Simulation summary

Crystal, Symmetry, Case, Theory, Result
Ca5Si2O8(CO3), P21/c, interstitial O, r²SCAN, binding energy of an extra oxygen atom to the host lattice -1.22 eV; excess volume of the cell with one added O atom over the pristine cell 10.0 Å^3; O-induced change in net cell magnetic moment (one atom added) 0.00 Bohr magnetons
orthorhombic O13Pb4Ta2Ti2, "C222_1, no. 20", -, HSE, formation energy from the elements -2.37 eV per atom
monoclinic Ag3Au5Pt4, "Cm, no. 8", -, r²SCAN, bulk elastic modulus 176 GPa
rhombohedral CrGe3Sn3Te7, "R3, no. 146", -, r²SCAN, cell volume per atom 28.9 Å³/atom